| Crystal | Space group | Functional | Calculated band gap [eV] |
|---|---|---|---|
| SmNaO2 | R-3m, rhombohedral | PBEsol | 0.0 |
| SrRh2S6 | P-31m, trigonal | HISS | 0.0 |